Computed values

[PBEsol] polar orthorhombic (Pca21) Hf0.5Zr0.5O2 with Dy on 6.25% of the cation sites and compensating vacancies on 1.56% of the O sites, stress-free, one quasi-random Hf15Zr15Dy2O63 cell, uniform polarization reversal with oxygen crossing the cation planes, through Pbcm (remark: not checked against measurements): switching barrier = 147.2 meV per formula unit, energy of the reversed state relative to the start, with the dopants left in place = 3.4 meV per formula unit, spontaneous polarization (half the charge switched along c) = 66.2 μC/cm²
[r²SCAN+rVV10] free-standing slab model of the anatase (I41/amd) TiO2 (101) surface containing 4 cation layers, 2×1 supercell, 1 NH3 adsorbed on each surface per 39 Å² cell (remark: not checked against measurements; sensitive to the arrangement of H): mean bond length in cation layer 1 (counted from the face with the higher vacuum level) = 1.933 Å, mean bond length in cation layer 2 (counted from the face with the higher vacuum level) = 1.943 Å, mean bond length in cation layer 3 (counted from the face with the higher vacuum level) = 1.943 Å, mean bond length in cation layer 4 (counted from the face with the higher vacuum level) = 1.934 Å
[r²SCAN+rVV10] layered hexagonal AlN doped with 33.3 cat% Sc, held flat, wz (0001) in-plane lattice, ε_∥ = -3%, 1 SQS, Al32Sc16N48: mean Bader charge of Al = 2.52 e, mean Bader charge of Sc = 1.83 e, mean Bader charge of N = -2.29 e
[rev-vdW-DF2] SiOC(CH3)(CHC(CH3)(O)) adsorbed on the Ru(10-15) surface (remark: this method missed its lab check): formation energy (against CH4(g), H2O(g), SiH4(g) and H2(g)) = 0.80 eV
[PBEsol] polar orthorhombic (Pca21) Hf0.5Zr0.5O2 with Sc on 6.25% of the cation sites and compensating vacancies on 1.56% of the O sites, stress-free, one quasi-random Hf15Zr15Sc2O63 cell, uniform polarization reversal with oxygen crossing the cation planes, through Pbcm (remark: the same calculation in r2SCAN+rVV10 missed its lab check; real films switch at far lower fields): intrinsic coercive field from the path's steepest slope (forward) = 17.2 MV/cm, intrinsic coercive field from the path's steepest slope (backward) = 16.7 MV/cm
[r²SCAN with semicore states] In-Ga-Zn oxide (amorphous, 1:4:1 metal atomic ratio), Ga atom (bonded to 4 O at 1.79 to 1.87 Å), defect-free, melt-quenched sample 2 (remark: such values missed their lab check; a learned potential made the glass; the sign means little, as η is near 1): quadrupole coupling C_Q of ⁷¹Ga = -15.8 MHz
[RPBE+D4] the coincidence interface of Ru(0001) with two sheets of graphene, matched at 13:16 surface cells, rotated by 13.9°, graphene strained by -1% and -1% (remark: not checked against measurements; an idealized interface; a lower structure may exist; its dispersion energy is unsure): work of cleaving inside the Ru, leaving its interfacial layer attached = 6.88 J/m²
[ωB97M-V//r²SCAN+rVV10] (allyl)(cyclopentadienyl)palladium adsorbed on hydroxylated α-Al2O3(0001), with 15.3 bridging OH per nm², coverage 0.73 × 10¹⁴ cm⁻², molecular state (remark: not checked against measurements): adsorption energy (negative if bound) = -0.92 eV